Simulation summary

r2SCAN+rVV10 run on cubic CsPbI3 finished: average electron effective mass = 0.21 mₑ
DFT-r2SCAN run on NaInO2 (space group R-3m) finished: average electron effective mass = 0.31 mₑ
r2SCAN+rVV10 run on KSbS2 (space group R-3m) finished: average electron effective mass = 0.29 mₑ